[r²SCAN + SOC] Li3Sc2AlS6 (C2/m): spin-orbit split-off energy = 0.094 eV, valence-band spin splitting Δ_v = 0.00 meV, valence-band linear Rashba/Dresselhaus spin-splitting coefficient = 0.00 eV Å, conduction-electron spin splitting = 0.00 meV, spin-splitting parameter α of the conduction band = 0.00 eV Å
[r²SCAN+U] Co3TeO6 (R3): K_0 = 170 GPa
[r2SCAN] PdGa3 (Cmcm): real relative permittivity (n² − k²) at 633 nm = -4.9, ε_2 at 633 nm = 32
[r2SCAN] Y4Cu2Ga5 (P2/m): density of states at the Fermi level = 0.65 per eV per atom
[r2SCAN] TiSiS (P4/nmm): interband ε_2 averaged over 800–2500 nm = 11
[r2SCAN] trigonal Cr5S6: plasma frequency ω_p = 1.76 eV, rms Fermi velocity ⟨v_F²⟩^(1/2) = 2.00 ×10⁵ m/s, bulk resistivity × electron mean free path = 34.9 ×10⁻¹⁶ Ω m², ħω_p,min = 1.63 eV, highest plasma frequency ω_p in any direction = 2.00 eV, ρλ along the most favorable axis = 29.3 ×10⁻¹⁶ Ω m²
[r2SCAN] BaMg3 (Cmcm): K_0 = 23 GPa
[r2SCAN] SrMgZn3 (P42/mmc) (remark: metallic, and in good metals electrons carry most of the heat): bulk-to-shear modulus ratio = 2.54, longitudinal wave velocity = 3.89 km/s, v_t = 1.98 km/s, average sound velocity = 2.21 km/s, Debye temperature = 236 K, κ_L,min = 0.56 W m⁻¹ K⁻¹
[r2SCAN] RhCu2Zn5 (I4/mmm): average atomic basin volume of rhodium from Bader analysis = 17.4 Å³, average atomic basin volume of copper from Bader analysis = 12.7 Å³, average atomic basin volume of zinc from Bader analysis = 12.2 Å³
[r2SCAN] Hf4Fe3Ir (Pmmm): Hf-5d N(E_F) per eV per Hf atom = 0.31, Fe-3d N(E_F) per eV per Fe atom = 0.38, Ir-5d N(E_F) per eV per Ir atom = 0.37
[r²SCAN shifted to the HSE06 gap + SOC] Cs2PbCdF6 (Fm-3m): RI (long-wavelength limit) = 1.64, high-frequency dielectric constant ε_∞ = 2.70, real refractive index (589 nm) = 1.67, Abbe number (ν_d) = 38, photon energy at which the direct absorption coefficient reaches 1 μm⁻¹ = 5.61 eV, calculated excess of the optical onset over the energy gap = 0.68 eV
[r2SCAN] Mg4NiPd2 (R-3m): Ni 3d orbital occupancy per atom = 9.1, centroid of the occupied Ni 3d PDOS (E_F = 0) = -1.22 eV, Pd 4d orbital occupancy per atom = 9.7, centroid of the occupied Pd 4d PDOS (E_F = 0) = -3.32 eV